{"formula": "NaAgF2", "sg": "P63/mmc", "case": "K substituting for Na, 1 in 8", "xc": "HSE06", "computed widest band gap in the vicinity of the Fermi level [eV]": 3.250, "computed gap between the highest occupied and lowest unoccupied levels [eV]": 3.250}
{"formula": "alpha-copper indium diselenide", "case": "As_In, doped with 25% arsenic", "experimental value": "undoped CuInSe2 (chalcopyrite, I-42d): band gap = 1.04 eV", "xc": "M06-SX", "computed widest band gap in the vicinity of the Fermi level [eV]": 0.919, "computed gap between the highest occupied and lowest unoccupied levels [eV]": 0.919}
{"formula": "FrNbOBr4", "sg": "C2", "xc": "DSH", "computed widest band gap in the vicinity of the Fermi level [eV]": 4.119, "computed gap between the highest occupied and lowest unoccupied levels [eV]": 4.119}
{"formula": "ZnIn3AsSe4", "sg": "P1", "xc": "HSE06", "computed widest band gap in the vicinity of the Fermi level [eV]": 1.661, "computed gap between the highest occupied and lowest unoccupied levels [eV]": 1.661}